{"formula": "ZrO2", "sg": "Pca21, orthorhombic", "xc": "r²SCAN", "remark": "doubtful: the result may have an error that comes from the set-up or the analysis", "electron effective mass m* [mₑ]": 2.05}
{"formula": "La5Sn3", "sg": "P63/mcm, hexagonal", "case": "on the lattice of La5Pb3", "xc": "GGA-PBE", "DOS within ~0.4 eV of EF [states/eV per atom]": 1.100}
{"formula": "PtCo7Ge7Si", "sg": "Cm, monoclinic", "xc": "MACE-MPA-0 (machine-learned potential)", "enthalpy of formation [eV/atom]": -0.3}
{"formula": "MgCd2SnO4", "sg": "Amm2, orthorhombic", "case": "-1% uniaxial strain along [010]", "xc": "HSE06@PBE", "calculated band-gap energy [eV]": 1.1}
{"formula": "Cu3SSe2", "sg": "P3m1, trigonal", "xc": "SevenNet-l3i5 (machine-learned potential)", "lowest optical phonon frequency at Γ (imaginary shown as negative) [1/cm]": -31.50}
{"formula": "ZrSiC2", "sg": "P63mc, hexagonal", "xc": "GGA-PBEsol", "remark": "doubtful: it includes the strain energy of another functional's geometry", "enthalpy of formation [eV/atom]": 0.0}
{"formula": "6H-ZnSe", "sg": "P63mc", "case": "+3% uniaxial strain along [1-100], other dimensions held", "measured": "unstrained ZnSe (F-43m): band gap 2.7 eV (bulk)", "xc": "RPBE", "calculated minimum direct energy gap [eV]": 1.377}
{"formula": "ordered Ge0.125Si0.875C", "sg": "Pm, monoclinic", "xc": "PET-OMAD-S+D3(BJ) (machine-learned potential)", "incompressibility [GPa]": 216}
{"formula": "ScIn2AlO6", "sg": "R3, rhombohedral", "case": "+2% uniaxial strain along [0001]", "xc": "RPBE", "electron effective mass m* [mₑ]": 0.33}
{"formula": "CsMgF3", "sg": "Pm-3m", "xc": "r²SCAN", "calculated minimum direct energy gap [eV]": 7.985}
{"formula": "ordered Sn0.25Ge0.25Si0.5O2", "sg": "Imm2, orthorhombic", "case": "at 10 GPa", "xc": "GGA-PBEsol", "reciprocal of the direction-averaged inverse hole effective mass [mₑ]": 1.270}
{"formula": "CsLiSO", "sg": "P3m1, trigonal", "xc": "GW (G0W0 from PBE)", "calculated minimum direct energy gap [eV]": 2.500}
{"formula": "CdMg2Bi2", "sg": "P-3m1, trigonal", "xc": "r²SCAN", "atomic volume [Å³/atom]": 29}
{"formula": "AgScOS", "sg": "P3m1, trigonal", "xc": "GGA-PBEsol", "enthalpy of formation [eV/atom]": -1.5}
{"formula": "Co3Pd", "sg": "C2/m, monoclinic", "case": "+1.5% biaxial strain in the (001) plane, other dimensions held", "xc": "GGA-PBEsol", "DOS within ~0.2 eV of EF [states/eV per atom]": 1.021, "spin polarisation of the electronic states near the Fermi level [%]": -71.90, "largest on-site spin moment [Bohr magnetons]": 1.757}
{"formula": "YLuCl6", "sg": "C2, monoclinic", "case": "-0.5% uniaxial strain along [100]", "xc": "PBE+D3(BJ)", "remark": "without LO-TO splitting", "highest optical phonon frequency at Γ [1/cm]": 262}